Calculated properties

compound, case, method, remark, dissociation energy at 0 K [eV]
gas-phase dissociation TeMe(SiH3)⁻ (in loosely held pieces) → TeMe + SiH3⁻, -, ωB97M-V//ωB97X-D3(BJ), not checked against measurements, 1.35
gas-phase dissociation BMe2I⁺ → BMeI⁺ + CH3, -, ωB97M-V//ωB97X-D3(BJ), not checked against measurements, 1.85
the gas-phase dissociation n-C3F7OCF=CF2⁺ → CF2OCFCF2 + C2F5⁺, parent molecule: perfluoro(propyl vinyl ether), ωB97M-V//ωB97X-D3(BJ), not checked against measurements, 3.71
gas-phase dissociation Ni(NMe2)⁺ → Ni + NMe2⁺, -, ωB97M-V//ωB97X-D3(BJ), "not checked against measurements; the double hybrid and the other functionals disagree; a ground state's spin is unsure; the ion is taken intact, though it has a lower isomer", 4.36
gas-phase reaction Ta(OH)3⁻ → Ta(OH)2⁻ + OH, -, ωB97M-V//ωB97X-D3(BJ), not checked against measurements; the ion is at best metastable, 4.75
removal of a neutral NCO fragment from Al(NCO)2⁺ in vacuum to leave Al(NCO)⁺, -, ωB97M-V//ωB97X-D3(BJ), not checked against measurements, 4.76
the gas-phase dissociation AlHMe2⁻ → AlMe2 + H⁻, -, ωB97M-V//ωB97X-D3(BJ), not checked against measurements; the ion is at best metastable, 2.82
gas-phase dissociation GaMe2(acac)⁺ → GaMe2 + acac⁺ (rearranged), acac: acetylacetonato, ωB97M-V//ωB97X-D3(BJ), not checked against measurements, 4.76
gas-phase dissociation AlMe(tBu)⁺ → Al(tBu) + CH3⁺, -, ωB97M-V//ωB97X-D3(BJ), not checked against measurements, 5.68
gas-phase dissociation Co(allyl)(CO)3⁻ (rearranged) → Co(allyl)(CO)2⁻ + CO, -, ωB97M-V//ωB97X-D3(BJ), not checked against measurements; the double hybrid and the other functionals disagree, 0.72
the gas-phase dissociation SiH3CH2SiH2Me⁺ → SiH3CHSiH2CH3 + H⁺, "parent molecule: 1,3-disilabutane", ωB97M-V//ωB97X-D3(BJ), not checked against measurements, 8.03
dissociation of gas-phase MoCl(CO)⁺ into Mo(CO)⁺ and Cl, -, ωB97M-V//ωB97X-D3(BJ), not checked against measurements, 3.10
gas-phase dissociation Ru(Me-amd)2⁺ → Ru(Me-amd) + Me-amd⁺ (rearranged), "Me-amd: N,N'-dimethylacetamidinato", ωB97M-V//ωB97X-D3(BJ), not checked against measurements; a ground state's spin is unsure, 6.39
gas-phase unimolecular decomposition of the VO(OH) cation to V(OH) + O⁺, -, ωB97M-V//ωB97X-D3(BJ), not checked against measurements, 11.94
gas-phase dissociation TiPhCl3⁺ → TiCl3⁺ + Ph, -, ωB97M-V//ωB97X-D3(BJ), not checked against measurements, 2.55
the gas-phase dissociation SiMe3I⁺ → SiMe2I⁺ + CH3, -, ωB97M-V//ωB97X-D3(BJ), not checked against measurements, 1.71
dissociation of gas-phase MoCl3⁺ into MoCl2⁺ and Cl, -, ωB97M-V//ωB97X-D3(BJ), not checked against measurements, 3.52
gas-phase dissociation InCl3(AsH3)⁺ (in loosely held pieces) → InCl2(AsH3)⁺ + Cl, -, ωB97M-V//ωB97X-D3(BJ), not checked against measurements; DFT may falsely share the charge between the ion's pieces, 1.40
dissociation of gas-phase VO2F⁺ into VOF⁺ and O, -, ωB97M-V//ωB97X-D3(BJ), "not checked against measurements; unsure, as CCSD(T) disagrees; the double hybrid and the other functionals disagree", 2.57
gas-phase dissociation AlCl(SMe)⁻ → AlCl⁻ + SMe, -, ωB97M-V//ωB97X-D3(BJ), not checked against measurements, 3.76
fragmentation of gas-phase InCl(PH3)⁺ to PH3⁺ and neutral InCl, -, ωB97M-V//ωB97X-D3(BJ), not checked against measurements, 1.71
the gas-phase dissociation C6HF5⁺ → C6F5 + H⁺, parent molecule: pentafluorobenzene, ωB97M-V//ωB97X-D3(BJ), not checked against measurements, 9.14
gas-phase dissociation IrCp(C4H6)⁺ → Ir(C4H6)⁺ + Cp, ligand: butadiene, ωB97M-V//ωB97X-D3(BJ), not checked against measurements, 4.92
the gas-phase dissociation SnFI⁻ → SnI⁻ + F, -, ωB97M-V//ωB97X-D3(BJ), not checked against measurements, 5.03